{"compound": "epsilon-TiO", "system": "Pt_Ti center (6-fold site), substitution level 1/18", "method": "MS1", "remark": "doubtful: it includes the strain energy of another functional's geometry", "ΔE_sub [eV]": 6.7}
{"compound": "Ta5Rh intermetallic", "space_group": "P4/mmm", "system": "Nb_Ta center (site 2 of 3), substitution level 1/20", "method": "AM05", "remark": "doubtful: it includes the strain energy of another functional's geometry", "ΔE_sub [eV]": 0.1}
{"compound": "CdZn5SSe5", "space_group": "P3m1", "system": "Ga_Zn center (site 1 of 5), substitution level 1/15", "method": "SevenNet-0+D3(BJ) (machine-learned potential)", "ΔE_sub [eV]": 0.3}
{"compound": "Hf2ZrTiSe8", "space_group": "P1", "system": "Sb substituting for Se (site 4 of 8), 1 in 16", "method": "rVV10", "remark": "doubtful: it relaxed to a cell whose proportions differ from the given one's by over 8%", "ΔE_sub [eV]": 2.3}
{"compound": "InAlSb2", "space_group": "R3m", "system": "Ge substituting for Al (site 2 of 2), 1 in 8", "method": "DFT-PBEsol", "ΔE_sub [eV]": 0.9}
{"compound": "PdPtNi2Ge2 (palladium platinum nickel germanide)", "space_group": "P4mm", "system": "Cu_Pd center, substitution level 1/4", "method": "TM", "remark": "doubtful: it includes the strain energy of another functional's geometry", "ΔE_sub [eV]": 1.4}
{"compound": "MgZn2S3 (magnesium zinc sulfide)", "space_group": "P31m", "system": "As_S center (next to 4 Zn), substitution level 1/18", "method": "DFT (r2SCAN)", "ΔE_sub [eV]": 2.8}
{"compound": "RhSn2", "space_group": "I4/mcm", "system": "Bi substituting for Sn, 1 in 16", "method": "SevenNet-0 (machine-learned potential)", "ΔE_sub [eV]": 0.4}
{"compound": "RuB2", "space_group": "Pmmn", "system": "Be substituting for Ru, 1 in 8", "method": "PET-MAD-S 1.6 (machine-learned potential)", "ΔE_sub [eV]": 2.7}
{"compound": "V6CrGa intermetallic", "space_group": "Pm-3", "system": "In_Ga center, substitution level 1/4", "method": "DFT-PBEsol", "ΔE_sub [eV]": 1.5}
{"compound": "CaScSn6", "space_group": "P4/mmm", "system": "Nb substituting for Sc, 1 in 4", "method": "hybrid DFT (HSE06)", "ΔE_sub [eV]": 2.6}
{"compound": "γ-CuTi-type TiAg", "system": "Pb_Ti center, substitution level 1/16", "method": "mBEEF", "remark": "doubtful: it includes the strain energy of another functional's geometry", "ΔE_sub [eV]": 0.7}
{"compound": "Fr2LaAgBr6 (francium lanthanum silver bromide)", "space_group": "Fm-3m", "system": "Cl_Br center, substitution level 1/18", "method": "r²SCAN+D3(BJ)-ATM", "ΔE_sub [eV]": -0.3}
{"compound": "Ga2AlPAs2", "space_group": "Cm", "system": "Se_As center, substitution level 1/10", "method": "MS1", "remark": "doubtful: it includes the strain energy of another functional's geometry", "ΔE_sub [eV]": 0.8}
{"compound": "BaO6Cl2", "space_group": "Fdd2", "system": "F_O center (site 2 of 3), substitution level 1/24", "method": "r²SCAN+D3(BJ)", "ΔE_sub [eV]": -1.3}
{"compound": "InGaPSb", "space_group": "P3m1", "system": "As_Sb center, substitution level 1/9", "method": "DFT-PBEsol", "ΔE_sub [eV]": -0.3}